* Fm-3m Ag(110) on Fd-3m MgAl2O4(110): r2SCAN+rVV10 shortest distance across the interface 2.28 Å, interface dipole Δ 0.367 eV
* Fm3̄m MgS(100)/P3̄m1 SrMg₂N₂(101̄1) stack: r2SCAN+rVV10 ideal work of separation 0.804 J/m², shortest distance across the interface 2.15 Å, interface dipole Δ 1.02 eV